Formula; Space group; Case; Method; Remark; Surface energy [J/m²]
B2 Na6 O7 (010); Pc; -; DFT-r2SCAN; -; 0.72
N4 Y1 Zr3 (202̄3); P6₃/mmc; -; DFT-r2SCAN; -; 2.06
copper niobate (CuNb₂O₆); P2₁/c; (201) facet; DFT-r2SCAN; -; 0.55
Al4 Co5 Fe1 (105); P4/mmm; -; DFT-r2SCAN; -; 2.41
Ba2 Cu2 Hf1 S5 (513̄); C2/m; -; DFT-r2SCAN; -; 0.44
filled skutterudite TbFe₄P₁₂ (110); -; spin polarization neglected; DFT-r2SCAN; -; 1.64
Cs1 Mo1 Na1 O4 (210); F4̄3m; -; r2SCAN+rVV10; perhaps lowered by a distortion; 0.25
Ba2 H1 O2 Pd1 (001); Immm; -; r2SCAN+rVV10; -; 0.71
Ba3 O1 Pt1 (210); Pm3̄m; -; r2SCAN+rVV10; perhaps lowered by a distortion; 0.27
Ba1 O4 Si1 Sr1 (011); Pnma; -; DFT-r2SCAN; -; 0.91
Ge1 Mn1 Sb2 (312); I4̄2d; -; r2SCAN+rVV10; may be polar; 0.67
La4YON4; C2/m; (201) surface; r2SCAN+rVV10; -; 1.20
Li4SrMg4; I4/mmm; (211) surface; DFT-r2SCAN; -; 0.53
CaTe2O5; Pbcn; (001) surface; DFT-r2SCAN; -; 0.36
WMo3N4; P63mc; (30-31) surface; DFT-PBEsol; -; 2.37
Be2 Ge1 N4 Si1 (102); I4̄2m; -; DFT-r2SCAN; -; 2.49
Cd1 Hf2 Mg1 N4 (110); P2/c; -; DFT-r2SCAN; -; 1.28
Al1 Hf1 O9 Sr3 Ta1 (101̄0); P3c1; -; DFT-r2SCAN; -; 1.52
pyrochlore Y₂Pt₂O₇ (111); -; -; DFT-r2SCAN; may be polar; 1.72
Ge3 O8 Sn1 (221); Cmmm; -; DFT-r2SCAN; -; 1.30
Ir7 Ta1 (101̄0); P6̄m2; -; DFT-r2SCAN; -; 2.80
Ni2 Si1 Zn3 (311); Fd3̄m; spin polarization neglected; DFT-r2SCAN; -; 1.60
Co26 Cu2 Fe14 Ga16 Ge1 Ni4 Ti1 (001); Pm; -; DFT-r2SCAN; -; 1.32
Ba3 Cs1 Li3 Pt3 (001); P4/nmm; -; r2SCAN+rVV10; -; 0.13